First-principles data

We ran r2SCAN+rVV10 on trigonal NaAlGe2Si in P3m1, No. 156 and found that its density is 3.50 g/cm³, its cohesive energy is 3.57 eV/atom and its states at Fermi level is 0.22 per eV per atom. We ran r2SCAN on Zr2As3Se in P4mm and found that its density is 6.89 g/cm³, its energy above competing phases is 37 meV/atom, its cohesive energy is 4.83 eV/atom and its states at Fermi level is 0.20 per eV per atom. We ran r2SCAN on Sr3Ca3Pb2O8 in R3m and found that its density is 5.96 g/cm³, its energy above competing phases is 70 meV/atom and its cohesive energy is 5.05 eV/atom. We ran r2SCAN+U on Ca5Co2Sc2O12 in C2 and found that its density is 3.90 g/cm³ and its energy above competing phases is 71 meV/atom.